Calculated properties

C6H6CdN8O4 (space group C2/c) by r2SCAN+rVV10 -> cadmium 4d occupation number per atom 10, centre of gravity of the occupied Cd 4d states with respect to the top of the valence band -5.72 eV, carbon 2p occupation number per atom 2.4, centre of gravity of the occupied C 2p states with respect to the top of the valence band -5.56 eV, oxygen 2p occupation number per atom 4.8, centre of gravity of the occupied O 2p states with respect to the top of the valence band -2.60 eV
Hf3PtAl3Si2 (space group P-62m) by DFT-r2SCAN -> silicon 3p occupation number per atom 3.0, centre of gravity of the occupied Si 3p states with respect to the Fermi energy -3.99 eV
Ba3Pd2Sb3 (space group Cmcm) by r2SCAN+rVV10 -> antimony 5p occupation number per atom 4.2, centre of gravity of the occupied Sb 5p states with respect to the Fermi energy -2.08 eV
K3Np2HfS6 (space group C2/m) by r2SCAN+rVV10 -> sulfur 3p occupation number per atom 4.8, centre of gravity of the occupied S 3p states with respect to the Fermi energy -4.39 eV
Cu3Nb2O8 (space group P-1) by r2SCAN+U -> copper 3d occupation number per atom 9.2, centre of gravity of the occupied Cu 3d states with respect to the top of the valence band -3.30 eV, niobium 4d occupation number per atom 2.6, centre of gravity of the occupied Nb 4d states with respect to the top of the valence band -3.71 eV, oxygen 2p occupation number per atom 5.0, centre of gravity of the occupied O 2p states with respect to the top of the valence band -2.73 eV
TiFeCuSn (space group F-43m) by DFT-r2SCAN -> titanium 3d occupation number per atom 3.0, centre of gravity of the occupied Ti 3d states with respect to the Fermi energy -2.01 eV, iron 3d occupation number per atom 6.9, centre of gravity of the occupied Fe 3d states with respect to the Fermi energy -2.25 eV, copper 3d occupation number per atom 9.7, centre of gravity of the occupied Cu 3d states with respect to the Fermi energy -3.96 eV
FeNi (space group C2/m) by DFT-r2SCAN -> iron 3d occupation number per atom 6.7, centre of gravity of the occupied Fe 3d states with respect to the Fermi energy -2.83 eV, nickel 3d occupation number per atom 8.8, centre of gravity of the occupied Ni 3d states with respect to the Fermi energy -2.26 eV
C16H20Cu2MgN2O22 (space group P-1) by r2SCAN+rVV10 -> carbon 2p occupation number per atom 2.4, centre of gravity of the occupied C 2p states with respect to the top of the valence band -5.34 eV, oxygen 2p occupation number per atom 4.8, centre of gravity of the occupied O 2p states with respect to the top of the valence band -3.80 eV
KTbCr2O8 (space group P2_12_12_1) by DFT-r2SCAN -> potassium 3p occupation number per atom 6.0, centre of gravity of the occupied K 3p states with respect to the top of the valence band -10.89 eV, terbium 5d occupation number per atom 1.1, centre of gravity of the occupied Tb 5d states with respect to the top of the valence band -2.90 eV, chromium 3d occupation number per atom 3.9, centre of gravity of the occupied Cr 3d states with respect to the top of the valence band -3.62 eV
Au2InSb (space group P-6m2) by DFT-r2SCAN -> gold 5d occupation number per atom 9.6, centre of gravity of the occupied Au 5d states with respect to the Fermi energy -5.15 eV, indium 5s occupation number per atom 1.4, centre of gravity of the occupied In 5s states with respect to the Fermi energy -5.51 eV, indium 5p occupation number per atom 2.0, centre of gravity of the occupied In 5p states with respect to the Fermi energy -3.82 eV
La8Co3Pt2 (space group C2/m) by DFT-r2SCAN -> platinum 5d occupation number per atom 8.9, centre of gravity of the occupied Pt 5d states with respect to the Fermi energy -3.46 eV
Nb2RuZn3 (space group P63/mmc) by DFT-r2SCAN -> niobium 4d occupation number per atom 4.5, centre of gravity of the occupied Nb 4d states with respect to the Fermi energy -1.87 eV, ruthenium 4d occupation number per atom 7.6, centre of gravity of the occupied Ru 4d states with respect to the Fermi energy -2.38 eV, zinc 3d occupation number per atom 9.9, centre of gravity of the occupied Zn 3d states with respect to the Fermi energy -7.32 eV
Zr4MnNiP2 (space group Pm) by DFT-r2SCAN -> zirconium 4d occupation number per atom 3.2, centre of gravity of the occupied Zr 4d states with respect to the Fermi energy -1.98 eV, manganese 3d occupation number per atom 5.7, centre of gravity of the occupied Mn 3d states with respect to the Fermi energy -2.49 eV, nickel 3d occupation number per atom 8.8, centre of gravity of the occupied Ni 3d states with respect to the Fermi energy -2.25 eV
ZrRh5Ga4 (space group P4/mmm) by DFT-r2SCAN -> zirconium 4d occupation number per atom 2.9, centre of gravity of the occupied Zr 4d states with respect to the Fermi energy -2.49 eV, rhodium 4d occupation number per atom 8.4, centre of gravity of the occupied Rh 4d states with respect to the Fermi energy -3.02 eV, gallium 4s occupation number per atom 1.0, centre of gravity of the occupied Ga 4s states with respect to the Fermi energy -8.06 eV
C20H14N2O8 (space group P-1) by r2SCAN+rVV10 -> nitrogen 2p occupation number per atom 3.0, centre of gravity of the occupied N 2p states with respect to the top of the valence band -6.94 eV
Rb7NaZn2O6 (space group P-1) by DFT-r2SCAN -> rubidium 4p occupation number per atom 6.0, centre of gravity of the occupied Rb 4p states with respect to the top of the valence band -10.77 eV, zinc 3d occupation number per atom 9.9, centre of gravity of the occupied Zn 3d states with respect to the top of the valence band -5.08 eV, oxygen 2p occupation number per atom 5.4, centre of gravity of the occupied O 2p states with respect to the top of the valence band -1.03 eV
Ba2MgAu3Zn4 (space group P-4m2) by DFT-r2SCAN -> barium 5p occupation number per atom 6.0, centre of gravity of the occupied Ba 5p states with respect to the Fermi energy -13.77 eV, gold 5d occupation number per atom 9.8, centre of gravity of the occupied Au 5d states with respect to the Fermi energy -4.79 eV, zinc 3d occupation number per atom 10, centre of gravity of the occupied Zn 3d states with respect to the Fermi energy -7.53 eV
Ti2Pt8Si (space group Immm) by DFT-r2SCAN -> titanium 3d occupation number per atom 2.8, centre of gravity of the occupied Ti 3d states with respect to the Fermi energy -2.85 eV, platinum 5d occupation number per atom 9.0, centre of gravity of the occupied Pt 5d states with respect to the Fermi energy -3.74 eV, silicon 3p occupation number per atom 2.9, centre of gravity of the occupied Si 3p states with respect to the Fermi energy -5.31 eV
BaRuAsF (space group P4/nmm) by DFT-r2SCAN -> arsenic 4p occupation number per atom 3.7, centre of gravity of the occupied As 4p states with respect to the Fermi energy -3.71 eV, fluorine 2p occupation number per atom 5.7, centre of gravity of the occupied F 2p states with respect to the Fermi energy -6.16 eV
La2Cu4GaSn3 (space group P-4m2) by DFT-r2SCAN -> tin 5p occupation number per atom 3.1, centre of gravity of the occupied Sn 5p states with respect to the Fermi energy -2.73 eV
RhPt2 (space group Cmcm) by DFT-r2SCAN -> rhodium 4d occupation number per atom 8.2, centre of gravity of the occupied Rh 4d states with respect to the Fermi energy -2.77 eV, platinum 5d occupation number per atom 8.9, centre of gravity of the occupied Pt 5d states with respect to the Fermi energy -3.60 eV
NaGa2Br3 (space group I4/mmm) by r2SCAN+rVV10 -> gallium 4s occupation number per atom 1.9, centre of gravity of the occupied Ga 4s states with respect to the top of the valence band -3.63 eV, gallium 4p occupation number per atom 1.0, bromine 4p occupation number per atom 5.4, centre of gravity of the occupied Br 4p states with respect to the top of the valence band -3.05 eV
L12 LaTl3 by DFT-r2SCAN -> thallium 6p occupation number per atom 1.7, centre of gravity of the occupied Tl 6p states with respect to the Fermi energy -2.27 eV
YBCO6.5 (Ba4Y2Cu6O13) (space group Pmmm) by DFT-r2SCAN -> oxygen 2p occupation number per atom 5.2, centre of gravity of the occupied O 2p states with respect to the Fermi energy -2.92 eV
CaAuBi2 (space group P4/nmm) by r2SCAN+rVV10 -> gold 5d occupation number per atom 9.8, centre of gravity of the occupied Au 5d states with respect to the Fermi energy -4.68 eV, bismuth 6s occupation number per atom 1.9, centre of gravity of the occupied Bi 6s states with respect to the Fermi energy -11.01 eV, bismuth 6p occupation number per atom 3.7, centre of gravity of the occupied Bi 6p states with respect to the Fermi energy -2.69 eV
CuPO4 (space group Pnma) by DFT-r2SCAN -> copper 3d occupation number per atom 9.0, centre of gravity of the occupied Cu 3d states with respect to the top of the valence band -2.78 eV, phosphorus 3p occupation number per atom 1.0, centre of gravity of the occupied P 3p states with respect to the top of the valence band -5.34 eV, oxygen 2p occupation number per atom 5.0, centre of gravity of the occupied O 2p states with respect to the top of the valence band -3.22 eV
CuAg2In2 (space group C2/c) by DFT-r2SCAN -> copper 3d occupation number per atom 9.8, centre of gravity of the occupied Cu 3d states with respect to the Fermi energy -3.09 eV, silver 4d occupation number per atom 9.8, centre of gravity of the occupied Ag 4d states with respect to the Fermi energy -5.29 eV, indium 5s occupation number per atom 1.3, centre of gravity of the occupied In 5s states with respect to the Fermi energy -5.67 eV
BaPt2Ge2 (space group Cmcm) by DFT-r2SCAN -> germanium 4p occupation number per atom 3.0, centre of gravity of the occupied Ge 4p states with respect to the Fermi energy -3.35 eV
FeZrCl6 (space group C2/c) by r2SCAN+U+rVV10 -> iron 3d occupation number per atom 6.2, centre of gravity of the occupied Fe 3d states with respect to the top of the valence band -3.50 eV, zirconium 4d occupation number per atom 2.4, chlorine 3p occupation number per atom 5.4, centre of gravity of the occupied Cl 3p states with respect to the top of the valence band -2.61 eV
NiInGa2 (space group Cmcm) by DFT-r2SCAN -> nickel 3d occupation number per atom 8.9, centre of gravity of the occupied Ni 3d states with respect to the Fermi energy -2.28 eV, indium 5s occupation number per atom 1.1, centre of gravity of the occupied In 5s states with respect to the Fermi energy -5.28 eV, indium 5p occupation number per atom 1.8, centre of gravity of the occupied In 5p states with respect to the Fermi energy -4.57 eV
Y3RhIr2Ga2Sn (space group Amm2) by DFT-r2SCAN -> yttrium 4d occupation number per atom 2.0, centre of gravity of the occupied Y 4d states with respect to the Fermi energy -2.74 eV, rhodium 4d occupation number per atom 8.4, centre of gravity of the occupied Rh 4d states with respect to the Fermi energy -2.50 eV, iridium 5d occupation number per atom 8.2, centre of gravity of the occupied Ir 5d states with respect to the Fermi energy -2.54 eV
K2ThO3 (space group C2/m) by DFT-r2SCAN -> oxygen 2p occupation number per atom 4.9, centre of gravity of the occupied O 2p states with respect to the top of the valence band -1.04 eV